First-principles data

1. BeSe [F-43m], in shear on (111) along [11-2], other stresses relaxed: r2SCAN distance between the Be-Se neighbours that the load stretches most (at 38.5% shear strain) 2.366 Å, distance between the Be-Se neighbours that the load stretches most (at 42% shear strain) 2.397 Å, distance between the Be-Se neighbours that the load stretches most (at 43.8% shear strain) 2.433 Å, distance between the Be-Se neighbours that the load stretches most (at 44.6% shear strain) 2.465 Å